First-principles data

[r2SCAN-D4/SMD//B3LYP-D4] H2O2 cleavage of the Sc-N bond in ScF2(H2O)-NHSc(OH)2(H2O), a cluster model of ScN, in aqueous solution, with the O-O bond of H2O2 left intact, with 3 more explicit water molecules and 1 mol dm⁻³ etchant, entering group attaches to the metal first, not the most favourable route found (remark: this method missed its lab check; the metal has fewer neighbors than in many solids, so may react far more easily than its film; the metal may hold too few waters; ωB97M-V's barriers on metals are below measured ones; forms with a further bridge, which can be much lower, were left out): Gibbs energy barrier at 25 °C (largest rise from the reactants or any minimum reached first) = 57.1 kJ/mol
[r2SCAN-D4/SMD//B3LYP-D4] breaking of the Ti-O bond in a cluster model of TiO2, Ti(OH)F2-OTi(OH)3, on reaction with OH⁻ in the aqueous phase, with 3 extra water molecules treated explicitly, 1 mol L⁻¹ etchant, via hydrolysis (remark: this method missed its lab check; the metal has fewer neighbors than in many solids, so may react far more easily than its film; the metal may hold too few waters; ωB97M-V's barriers on metals are below measured ones; forms with a further bridge, which can be much lower, were left out): Gibbs energy barrier at 25 °C (largest rise from the reactants or any minimum reached first) = 43.5 kJ/mol, log10 of the Eyring rate per bond in s⁻¹ (25 °C, 1 mol/L of etchant) = 5.2
[r2SCAN-D4/SMD//B3LYP-D4] breaking of the Sn-O bond in a cluster model of SnO2, Sn(OH)3-OSn(OH)3, on reaction with HF2⁻ in the aqueous phase, 1 M etchant, 2 more waters treated explicitly, bond from the metal to the incoming group forms first (remark: this method missed its lab check; the metal has fewer neighbors than in many solids, so may react far more easily than its film; the metal may hold too few waters; ωB97M-V's barriers on metals are below measured ones; forms with a further bridge, which can be much lower, were left out): Gibbs energy barrier at 25 °C (largest rise from the reactants or any minimum reached first) = 56.9 kJ/mol, log10 of the Eyring rate per bond in s⁻¹ (25 °C, 1 mol/L of etchant) = 2.8
[PBE0-D3(BJ)/SMD//B3LYP-D4] Si-N bond scission by aqueous NH3 in Si(NH2)3-NH2 (a model cluster for Si3N4), microsolvated by 3 extra waters, 1 mol/L etchant, associative route (remark: this method missed its lab check; ωB97M-V's Si-N barriers are far below those from measured etch rates): Gibbs energy barrier at 25 °C (largest rise from the reactants or any minimum reached first) = 57.6 kJ/mol, log10 of the Eyring rate per bond in s⁻¹ (25 °C, 1 mol/L of etchant) = 2.7
[PBE0-D3(BJ)/SMD//B3LYP-D4] aqueous-phase hydrolysis of the Si-O linkage by H3O⁺ in the Si(OSiH3)F2-OSiH3 cluster representing SiO2, 2 additional explicit H₂O, etchant at 1 mol L⁻¹, alternative pathway (associative) rather than the lowest found (remark: this method missed its lab check; probably too high, as the hydronium must stay beside the bond): Gibbs energy barrier at 25 °C (largest rise from the reactants or any minimum reached first) = 84.1 kJ/mol
[LC-ωPBE-D3(BJ)/SMD//B3LYP-D4] Si-C scission of SiF3-C6H5 by F⁻ in water, modelling a low-k film before or after plasma exposure, 3 additional explicit H₂O, etchant at 1 mol L⁻¹, alternative pathway (associative) rather than the lowest found (remark: this method missed its lab check; rough, as a constrained structure stands in for a saddle): Gibbs energy barrier at 25 °C (largest rise from the reactants or any minimum reached first) = 123.1 kJ/mol
[ωB97M-V/C-PCM//B3LYP-D4] breaking of the Ga-N bond in a cluster model of GaN, GaCl2(H2O)-NHGa(OH)2(H2O), on reaction with HF2⁻ in the aqueous phase, with 3 more explicit water molecules and 1 mol dm⁻³ etchant, entering group attaches to the metal first, not the most favourable route found (remark: this method missed its lab check; the metal has fewer neighbors than in many solids, so may react far more easily than its film; the metal may hold too few waters; ωB97M-V's barriers on metals are below measured ones; forms with a further bridge, which can be much lower, were left out): Gibbs energy barrier at 25 °C (largest rise from the reactants or any minimum reached first) = 51.4 kJ/mol
[ωB97M-V/SMD//B3LYP-D4] Si–C scission in SiF3–CH=CH2 by aqueous OH⁻ (low-k film cluster model, as made or after plasma exposure), 3 additional explicit H₂O, etchant at 1 mol L⁻¹, alternative pathway (associative) rather than the lowest found (remark: this method missed its lab check; rough, as a constrained structure stands in for a saddle): Gibbs energy barrier at 25 °C (largest rise from the reactants or any minimum reached first) = 130.0 kJ/mol